Calculated properties

compound	symmetry	theory	remark	energy of mixing from ZrPtGe and HfPtGe in the F-43m structure [meV/atom]
ordered Hf0.5Zr0.5PtGe	P-4m2	HSEsol	doubtful: it includes the strain energy of another functional's geometry	-0.390